[rev-vdW-DF2] reaction cyclo[CH(SiH2)CHCHCHCH]* → cyclo[CH(SiH)CHCHCHCH]* + H* on Si-terminated C49-TiSi2(021) (axes a < c < b) (remark: not checked against measurements): reaction energy relative to isolated adsorbed species, without coadsorbate interactions = -0.43 eV
[RPBE//rev-vdW-DF2] splitting of chemisorbed SiClN(CH3)2 into adsorbed SiN(CH3)2 and a chlorine adatom on Si-terminated NiSi2(111) (remark: not checked against measurements): reaction energy relative to isolated adsorbed species, without coadsorbate interactions = -0.19 eV
[rev-vdW-DF2] the reaction CH2NCH2* → CH2NCH* + H* on Al/Co-terminated CoAl(110) (remark: not checked against measurements): reaction energy relative to isolated adsorbed species, without coadsorbate interactions = -0.22 eV
[RPBE//rev-vdW-DF2] reaction Rh(cod)(Cp)* + O* → Rh(cyclo[CH2CH2CHCHCH2CHCHCH])(Cp)* + OH* on Rh(111), cod: 1,5-cyclooctadiene (remark: this method puts whole depositions too far uphill; a bond is so stretched that an adsorbate may be little more than its pieces): reaction energy relative to isolated adsorbed species, without coadsorbate interactions = 0.03 eV
[r2SCAN+rVV10] clean (110) facet of Mo, reaction Mo(CO)6 → Mo(CO)5* + CO* at a full inhibitor layer of ethanethiol (bound by EtSH → C2H5S* + ½ H2; 5.9 per nm²), less one molecule per cell,, supercell area of 1.54 nm² (remark: not checked against measurements; the inhibitors move aside, over an unknown barrier): reaction energy with the products still adsorbed, referenced to the separated reactants = -1.63 eV
[r2SCAN+rVV10//rev-vdW-DF2] CH3* → CH2* + H* on Co(0001) (remark: not checked against measurements): reaction energy relative to isolated adsorbed species, without coadsorbate interactions = 0.29 eV
[r2SCAN+rVV10//rev-vdW-DF2] decomposition of chemisorbed or physisorbed CH3O to surface-bound CH3 and O on Si/Ti-terminated Ti5Si3(0001) (remark: not checked against measurements; run without spin, with rev-vdW-DF2's change with spin added; the program warned about an electronic state; an adsorbed atom has sunk below the surface): reaction energy relative to isolated adsorbed species, without coadsorbate interactions = -2.89 eV
[RPBE//rev-vdW-DF2] reaction Rh(acac)* → Rh* + acac* on Si-terminated MnP-type RhSi(011) (axes b < a < c), acac: acetylacetonate (remark: this method puts whole depositions too far uphill): reaction energy relative to isolated adsorbed species, without coadsorbate interactions = 0.99 eV
[r2SCAN+rVV10//rev-vdW-DF2] Nb(CH3)3Cl2* + SiCl3* → Nb(CH3)3Cl* + SiCl4* step on the (10-12) surface of NbSi2 with Si termination (remark: this method puts whole depositions too far uphill): reaction energy relative to isolated adsorbed species, without coadsorbate interactions = 0.30 eV
[rev-vdW-DF2] reaction Ru(Me-amd)2* + O* → Ru(Me-amd)* + CH3NC(CH3)(O)NCH3* on Ru(10-11), Me-amd: N,N'-dimethylacetamidinate (remark: this method puts whole depositions too far uphill): reaction energy relative to isolated adsorbed species, without coadsorbate interactions = 1.27 eV
[HSE06-D3(BJ)//r2SCAN+rVV10] Si(110) with H termination away from the reaction site, reaction CH3* + H* → CH4(g) (recombinative desorption) at two top atoms that surface each other across a trough (Ge-CH3 and Ge-H), surface supercell of 1.25 nm² (remark: not checked against measurements; a state with two lone dangling bonds may have a lower, spin-polarized form): overall reaction energy, products separated = 1.37 eV, ΔE_rxn (adsorbed products, before desorption) = 1.24 eV, energy needed to release the adsorbed product into the gas phase = 0.13 eV
[HSE06-D3(BJ)//r2SCAN+rVV10] Mo native oxide, modeled as a-MoO3 with 4.1 OH/nm², reaction [C2H5O]* + Hf(NMe2)4 → NMe2* + [C2H5O]Hf(NMe2)3 (Hf(NMe2)4 = tetrakis(dimethylamido)hafnium) at a full inhibitor layer of ethanol (bound by EtOH + OH* → C2H5O* + H2O; 3.4 per nm²), supercell area of 1.46 nm² (remark: not checked against measurements; one patch of a glass that a learned potential made): reaction energy with the products still adsorbed, referenced to the separated reactants = -2.20 eV, reaction energy to the fully separated products, referenced to the separated reactants = -0.69 eV
[optB88-vdW//rev-vdW-DF2] reaction Ni(CH2CHCH2)(Cp)* + O* → Ni(CH2CHCH)(Cp)* + OH* on Ni(111) (remark: this method puts whole depositions too far uphill): reaction energy relative to isolated adsorbed species, without coadsorbate interactions = -1.36 eV
[rev-vdW-DF2//r2SCAN+rVV10] hydroxylated bixbyite In2O3(111) with 3.4×10¹⁴ cm⁻² bridging OH groups, reaction O-H* + O-Sn(NMe2)3* → (O)2Sn(NMe2)2* + HNMe2 (later ligand exchange; following O-H* + Sn(NMe2)4 → O-Sn(NMe2)3* + HNMe2; the grafted Sn is bonded to one O of the surface), surface supercell of 1.78 nm² (remark: not checked against measurements): best-site reaction energy, products separated = 1.94 eV, ΔE_rxn (adsorbed products, before desorption) = 0.82 eV
[optB88-vdW//rev-vdW-DF2] the reaction MoCl4* + SiI3* → MoCl3* + SiClI3* on Si-terminated tetragonal MoSi2(112) (remark: this method puts whole depositions too far uphill; an adsorbate has partly split): reaction energy relative to isolated adsorbed species, without coadsorbate interactions = -1.61 eV
[optB88-vdW//rev-vdW-DF2] bond scission in CH2NH2* yielding CHNH2* + H* on Si-terminated HfSi(210) (axes chosen so that b < c < a) (remark: not checked against measurements): reaction energy relative to isolated adsorbed species, without coadsorbate interactions = -0.17 eV
[RPBE//rev-vdW-DF2] Al(CH3CH(CH2)CH3)Br2* → Al(CH3CH(CH2)CH3)Br* + Br* on the Al/Sc-terminated Al3Sc(111) surface (remark: this method puts whole depositions too far uphill): reaction energy relative to isolated adsorbed species, without coadsorbate interactions = -0.22 eV
[rev-vdW-DF2//r2SCAN+rVV10] Cl-covered Ge(001)-2×1, reaction C (second layer) + Ge (top layer) → C (top layer) + Ge (second layer) (direct exchange between the top two layers; the two bonded atoms swap places directly, with no adatom or vacancy to help), surface supercell of 2.56 nm² (remark: not checked against measurements): reaction energy (negative = exothermic) = 0.56 eV
[PBE0-D3(BJ) on r2SCAN+rVV10 geometries] porous carbon-doped oxide (SiCOH) with a methyl-to-silicon ratio of 2:3 (Si27C18O45H54 supercell), reaction Si-CH3 + HF → Si-F + CH4 of one molecule with one Si-CH3 bond, a single typical 1.83 Å bond between the attacked Si (bound to 3 O, 1 C) and the leaving C (bound to 3 H, 1 Si, angles to the bond 110°, 110°, 112°) (remark: the same calculation in r2SCAN+rVV10 missed its lab check on reaction energies; the glass is a bond-switching model): energy change on reaction (starting from the free gas and the empty glass, by-product lost to the gas phase, negative if energetically favoured) = -1.41 eV
[optB88-vdW//r2SCAN+rVV10] amorphous Al2O3 with 7.2 OH per nm², reaction O-H* + MoCp2H2 → O-MoH2(C5H5)* + CpH (MoCp2H2 = bis(cyclopentadienyl)dihydridomolybdenum) at a full inhibitor layer of acetylacetone (enol) (bound by Hacac + OH* → C5H7O2* + H2O; 3.6 per nm²), less one molecule per cell,, 1.11 nm² cell (remark: not checked against measurements; one patch of a glass that a learned potential made; the separated products may be too high; the slab has a lower form): reaction energy to the fully separated products, referenced to the separated reactants = 1.17 eV
[optB88-vdW//rev-vdW-DF2] reaction step NiCl2* + Al(CH3CH(CH2)CH3)2* → NiCl* + Al(CH3CH(CH2)CH3)2Cl* on NiAl(110) with both Al and Ni in the terminating layer (remark: this method puts whole depositions too far uphill): reaction energy relative to isolated adsorbed species, without coadsorbate interactions = -0.10 eV
[RPBE//rev-vdW-DF2] NHN* → NH* + N* on Cu(111) (remark: not checked against measurements): reaction energy relative to isolated adsorbed species, without coadsorbate interactions = 0.30 eV
[HSE06-D3(BJ)//r2SCAN+rVV10] amorphous HfO2 surface with an OH density of 6.7 nm⁻², reaction SiMe3(NMe2) → SiMe3* + NMe2* (with further changes of bonds; SiMe3(NMe2) = (dimethylamino)trimethylsilane), supercell area of 1.19 nm² (remark: not checked against measurements; one patch of a glass that a learned potential made; other bonds change too): annealed-surface reaction energy, separated reactants to adsorbed products = -1.51 eV
[optB88-vdW//r2SCAN+rVV10] native copper oxide modeled as Cu2O(100) with 5.6 bridging OH nm⁻², reaction Hf(NMe2)4 → Hf(NMe2)3* + NMe2* (Hf(NMe2)4 = tetrakis(dimethylamido)hafnium) at a full inhibitor layer of 3-hexyne (bound by hexyne + H* → C6H11*; 2.8 per nm²), less one molecule per cell,, supercell area of 1.43 nm² (remark: not checked against measurements; a product has no bond to the surface, and might desorb): reaction energy with the products still adsorbed, referenced to the separated reactants = -1.02 eV